With r²SCAN+rVV10, we obtain for Zr₂Hg₄In₂N (zirconium mercury indium nitride) (P3̄m1, trigonal) a volumetric mass density of 11.00 g/cm3, an energy relative to the most stable decomposition products of 76 meV/atom, a cohesive energy (E_coh) of 3.30 eV atom⁻¹ and a D(EF) of 0.36 per eV per atom.
With r²SCAN+rVV10, we obtain for La₂BeO₄ (lanthanum beryllium oxide) (P6̄m2, hexagonal) a volumetric mass density of 5.56 g/cm3, an energy relative to the most stable decomposition products of 278 meV/atom and a cohesive energy (E_coh) of 6.65 eV atom⁻¹.
With r²SCAN+rVV10, we obtain for CdZn₂Sn₃N₆ (cadmium zinc tin nitride) (Pna2₁, orthorhombic) a volumetric mass density of 6.74 g/cm3, an energy relative to the most stable decomposition products of 36 meV/atom and a cohesive energy (E_coh) of 3.73 eV atom⁻¹.
With r²SCAN, we obtain for Ba2Sr2As3 (I213) a volumetric mass density of 4.89 g/cm3, an energy relative to the most stable decomposition products of 62 meV/atom, a cohesive energy (E_coh) of 3.62 eV atom⁻¹ and a D(EF) of 0.94 per eV per atom.
With r²SCAN, we obtain for Ni₃₀OsSi₉ (nickel osmium silicide) (I4/m, tetragonal) a volumetric mass density of 8.69 g/cm3, an energy relative to the most stable decomposition products of 37 meV/atom, a cohesive energy (E_coh) of 5.10 eV atom⁻¹ and a D(EF) of 0.49 per eV per atom.
With r²SCAN, we obtain for intermetallic Co₂IrPd₄ (Amm2, orthorhombic) a volumetric mass density of 12.61 g/cm3, an energy relative to the most stable decomposition products of 98 meV/atom, a cohesive energy (E_coh) of 4.63 eV atom⁻¹ and a D(EF) of 0.74 per eV per atom.
With r²SCAN, we obtain for K₂YPd₅As₂ (potassium yttrium palladium arsenide) (I4/mmm, tetragonal) a volumetric mass density of 6.61 g/cm3, an energy relative to the most stable decomposition products of -1 meV/atom, a cohesive energy (E_coh) of 3.90 eV atom⁻¹ and a D(EF) of 0.53 per eV per atom.
Calculations on Cd(OH)Cl (cadmium hydroxide chloride) (P6₃mc, hexagonal) with r²SCAN+rVV10 yield a volumetric mass density of 4.65 g/cm3, an energy relative to the most stable decomposition products of -36 meV/atom and a cohesive energy (E_coh) of 3.29 eV atom⁻¹.